Crystal	Symmetry	Theory	Bulk modulus B [GPa]
La3Pd3Pt	Imm2	r2SCAN meta-GGA	80
Sc6As3P2Se	C2/m	r2SCAN meta-GGA	95
Y3MgAgAu2Ga2	Amm2	r2SCAN meta-GGA	86
PtCuAg2	P4mm	r2SCAN meta-GGA	144
TaP2Se6	R3	r²SCAN+rVV10	20
VCoNi2	Amm2	r2SCAN meta-GGA	220
Co4ZnAl5	P4/mmm	r2SCAN meta-GGA	153
ordered Cs0.4Li0.6Br	C2/m	r²SCAN+rVV10	18
Cu2ZrGa	P63/mmc	r2SCAN meta-GGA	141
ThRhSb	F-43m	r²SCAN+rVV10	124
Sc5Pt4Cu	P4/mmm	r2SCAN meta-GGA	137
SmBi2O4Br	P4/mmm	r2SCAN meta-GGA	72
Sr2LaPd4Ge4	Immm	r2SCAN meta-GGA	86
Ti2WO6	C2/m	r²SCAN+U	235
Sc3Ti	P6_3/mmc	r2SCAN meta-GGA	62
MoZn	I4/mmm	r2SCAN meta-GGA	177
Mg3MoN4	Pmn21	r2SCAN meta-GGA	128
CaYRh4	F-43m	r2SCAN meta-GGA	153
RbCr(C2O4)2·2H2O	C2/m	r²SCAN+U	21
Ti2Rh2In	P4/mbm	r2SCAN meta-GGA	165
NbCo4Rh	F-43m	r2SCAN meta-GGA	224
Ge3Te2Se	P3m1	r²SCAN+rVV10	39
Cs2PBr5	I4mm	r²SCAN+rVV10	13
Zr7O8N4	P-1	r2SCAN meta-GGA	186
La7GeBi2N2	I4/mmm	r²SCAN+rVV10	65
CaYIrGe2	C2/m	r2SCAN meta-GGA	89
Y5AgAl4	P4/mmm	r2SCAN meta-GGA	67
TiNiRhCu	Pmmm	r2SCAN meta-GGA	208
La5RhGe2	Pbam	r2SCAN meta-GGA	53
CaVRh2	P4/mmm	r2SCAN meta-GGA	123
Ca2ScZrO6	P2_1/c	r2SCAN meta-GGA	146
Ca3Ce2ThN6	C2/m	r2SCAN meta-GGA	130